| Crystal | Theory | Remark | Result |
|---|---|---|---|
| single Mg atom on Se-deficient freestanding monolayer 1T-HfSe2, one Se atom removed from the top surface | rev-vdW-DF2 on r2SCAN+rVV10 geometries | the same calculation in r2SCAN+rVV10 missed its lab check; may not be converged | transition-state energy relative to the isolated atom, for passage through the sheet 1.00 eV; ETS for penetration vs. adatom on the pristine sheet 2.09 eV |
| one tantalum atom on an unsupported, defect-free monolayer of GaSe | RPBE on r2SCAN+rVV10 geometries | the same calculation in r2SCAN+rVV10 missed its lab check; the highest hop lies on one face, not in the crossing | transition-state energy relative to the isolated atom, for passage through the sheet -0.82 eV |
| one Hf atom on free-standing monolayer h-BN with a four-atom hole (one N and its three neighbours) whose 6 rim atoms each carry one H | RPBE on r2SCAN+rVV10 geometries | the same calculation in r2SCAN+rVV10 missed its lab check | transition-state energy relative to the isolated atom, for passage through the sheet 1.06 eV; ETS for penetration vs. adatom on the pristine sheet 1.19 eV |
| one Re atom on free-standing monolayer h-BN with a six-atom hole (one ring) whose 6 rim atoms each carry one H | rev-vdW-DF2 on r2SCAN+rVV10 geometries | the same calculation in r2SCAN+rVV10 missed its lab check; the path didn't fully converge; a second code binds it more weakly | transition-state energy relative to the isolated atom, for passage through the sheet -0.14 eV |
| single Cr atom on Se-deficient freestanding monolayer 1T-HfSe2, one Se atom removed from the top surface | HSE06+rVV10 on r2SCAN+rVV10 geometries | the same calculation in r2SCAN+rVV10 missed its lab check; may not be converged | transition-state energy relative to the isolated atom, for passage through the sheet -0.97 eV; ETS for penetration vs. adatom on the pristine sheet 1.07 eV |
| one cobalt atom on an unsupported 1T-PtS2 monolayer with two sulfur vacancies, one on each side, at the closest possible distance | RPBE on r2SCAN+rVV10 geometries | the same calculation in r2SCAN+rVV10 missed its lab check; the saddle is unconfirmed; the empty opening is metastable | transition-state energy relative to the isolated atom, for passage through the sheet -2.41 eV; ETS for penetration vs. adatom on the pristine sheet -0.68 eV |
| single Ta atom on Se-deficient freestanding monolayer InSe, one Se atom removed from the top surface | rev-vdW-DF2 on r2SCAN+rVV10 geometries | the same calculation in r2SCAN+rVV10 missed its lab check; may not be converged | transition-state energy relative to the isolated atom, for passage through the sheet -4.21 eV; ETS for penetration vs. adatom on the pristine sheet 0.66 eV |
| one Ta atom on suspended single-layer 1H-WSe2 with a vacancy cluster of one W plus its six nearest-neighbour Se atoms | r2SCAN+rVV10 | this method missed its lab check; may not be converged; the empty opening is metastable | transition-state energy relative to the isolated atom, for passage through the sheet -8.92 eV; ΔETS for passing through the sheet (ref. bulk Ta) -0.62 eV; ETS for penetration vs. adatom on the pristine sheet -6.93 eV |
| single Zr atom on free-standing graphene with a six-atom vacancy (one ring removed) whose 6 edge atoms are each terminated by one F | r2SCAN+rVV10 | this method missed its lab check | transition-state energy relative to the isolated atom, for passage through the sheet -1.81 eV; ΔETS for passing through the sheet (ref. bulk Zr) 4.15 eV; ETS for penetration vs. adatom on the pristine sheet 0.06 eV |
| single Ti adatom on a free-standing pristine 1H-MoSe2 monolayer | rev-vdW-DF2 on r2SCAN+rVV10 geometries | the same calculation in r2SCAN+rVV10 missed its lab check | transition-state energy relative to the isolated atom, for passage through the sheet -1.66 eV |
| one titanium atom on an unsupported 1T-HfS2 monolayer with two sulfur vacancies, one on each side, at the closest possible distance | r2SCAN+rVV10 | this method missed its lab check; the highest hop lies on one face, not in the crossing | transition-state energy relative to the isolated atom, for passage through the sheet -2.69 eV; ΔETS for passing through the sheet (ref. bulk Ti) 2.18 eV; ETS for penetration vs. adatom on the pristine sheet 1.40 eV |
| one tantalum atom on an unsupported 1T-TiS2 monolayer with two sulfur vacancies, one on each side, at the closest possible distance | HSE06+rVV10 on r2SCAN+rVV10 geometries | the same calculation in r2SCAN+rVV10 missed its lab check; includes a lasting relaxation of the sheet; the empty opening is metastable | transition-state energy relative to the isolated atom, for passage through the sheet -5.27 eV; ETS for penetration vs. adatom on the pristine sheet 0.86 eV |
| single Sc adatom on a free-standing pristine 1H-MoSe2 monolayer | rev-vdW-DF2 on r2SCAN+rVV10 geometries | the same calculation in r2SCAN+rVV10 missed its lab check | transition-state energy relative to the isolated atom, for passage through the sheet -0.72 eV |
| one nitrogen atom on suspended defect-free monolayer 1H-MoS2 | HSE06-D3(BJ) on r2SCAN+rVV10 geometries | r2SCAN+rVV10 missed the one such barrier measured; bonds of the sheet break open; partly strain, at r2SCAN+rVV10's lattice constant | energy of the penetration transition state with respect to the isolated atom 0.18 eV; energy relative to ½ N2 (at the transition state for passing through) 5.05 eV |
| one Mo atom on free-standing monolayer 1T-PtSe2 with one Se vacancy in the upper face | rev-vdW-DF2 on r2SCAN+rVV10 geometries | the same calculation in r2SCAN+rVV10 missed its lab check | transition-state energy relative to the isolated atom, for passage through the sheet -1.96 eV; ETS for penetration vs. adatom on the pristine sheet -0.07 eV |
| In adatom on a free-standing 1H-MoTe2 monolayer with a V_Te2 column vacancy (top and bottom Te of the same column missing) | RPBE on r2SCAN+rVV10 geometries | the same calculation in r2SCAN+rVV10 missed its lab check; the top is a crossing of two electronic states | transition-state energy relative to the isolated atom, for passage through the sheet -0.25 eV; ETS for penetration vs. adatom on the pristine sheet 0.35 eV |
| one lead atom on an unsupported, defect-free monolayer of GaSe | r2SCAN+rVV10 | this method missed its lab check; the top is a crossing of two electronic states | transition-state energy relative to the isolated atom, for passage through the sheet 0.98 eV; ΔETS for passing through the sheet (ref. bulk Pb) 4.08 eV |
| single Al atom on S-deficient freestanding monolayer 1T-SnS2, one S atom removed from the top surface | rev-vdW-DF2 on r2SCAN+rVV10 geometries | the same calculation in r2SCAN+rVV10 missed its lab check; may not be converged; the highest hop lies on one face, not in the crossing | transition-state energy relative to the isolated atom, for passage through the sheet -2.49 eV; ETS for penetration vs. adatom on the pristine sheet 1.18 eV |
| single Mo atom on freestanding graphene with a V3 defect | RPBE on r2SCAN+rVV10 geometries | the same calculation in r2SCAN+rVV10 missed its lab check; may not be converged | transition-state energy relative to the isolated atom, for passage through the sheet -6.40 eV; ETS for penetration vs. adatom on the pristine sheet -6.58 eV |
| single Hf atom on Se-deficient freestanding monolayer InSe, one Se atom removed from the top surface | RPBE on r2SCAN+rVV10 geometries | the same calculation in r2SCAN+rVV10 missed its lab check; may not be converged; the atom pulls one of the sheet's from its place; the highest hop lies on one face, not in the crossing | transition-state energy relative to the isolated atom, for passage through the sheet -3.42 eV; ETS for penetration vs. adatom on the pristine sheet 0.81 eV |
| one Mo atom on free-standing monolayer 1T-PtS2 with two S vacancies, one in each face and as close as they can be | HSE06+rVV10 on r2SCAN+rVV10 geometries | the same calculation in r2SCAN+rVV10 missed its lab check; includes a lasting relaxation of the sheet; the empty opening is metastable | transition-state energy relative to the isolated atom, for passage through the sheet -3.06 eV; ETS for penetration vs. adatom on the pristine sheet -1.59 eV |
| 1H-MoSe2 monolayer, free-standing, with one top-side Se point vacancy and one Li atom | HSE06+rVV10 on r2SCAN+rVV10 geometries | the same calculation in r2SCAN+rVV10 missed its lab check; the top is a crossing of two electronic states | transition-state energy relative to the isolated atom, for passage through the sheet 0.65 eV; ETS for penetration vs. adatom on the pristine sheet 2.28 eV |
| one W atom on free-standing monolayer h-BN with a six-atom hole (one ring) whose 6 rim atoms each carry one H | r2SCAN+rVV10 | this method missed its lab check; the top is a crossing of two electronic states | transition-state energy relative to the isolated atom, for passage through the sheet -0.19 eV; ΔETS for passing through the sheet (ref. bulk W) 8.17 eV; ETS for penetration vs. adatom on the pristine sheet 0.15 eV |
| one Na atom on suspended single-layer 1H-WS2 with a vacancy cluster of one W plus its six nearest-neighbour S atoms | HSE06+rVV10 on r2SCAN+rVV10 geometries | the same calculation in r2SCAN+rVV10 missed its lab check; may not be converged; the empty opening is metastable | transition-state energy relative to the isolated atom, for passage through the sheet -2.92 eV; ETS for penetration vs. adatom on the pristine sheet -1.96 eV |